DFT results

With HSE06 hybrid DFT, we obtain for S$_\text{Se}^{0}$ in orthorhombic CdHgSSe in Pmn2$_1$ (32-atom cell, from the pure elements) an energy of formation of 0.0 eV. Calculations on Sb$_\text{Sn}$ (next to 1 S, 3 Se and 2 Te) in orthorhombic Sn$_2$SSe$_2$Te in Imm2 (1 in 12) with DFT (PBEsol) yield an average DOS within approximately ±0.4 eV of the Fermi level of 0.219 states/eV per atom. With DFT (PBEsol), we obtain for orthorhombic Na$_2$LiLu$_3$Rh$_3$Sb$_3$ in Imm2 (remark: doubtful: the gap is so narrow that the bands may be inverted) a directionally averaged hole effective mass (harmonic mean) of 0.208 m0. Calculations on the (110) surface of monoclinic strontium scandium oxide Sr$_2$Sc$_2$O$_5$ in C2/m (7.7 Å film) with DFT-LDA (remark: doubtful: it includes the strain energy of another functional's geometry) yield a surface energy per unit area of 1.2 J/m².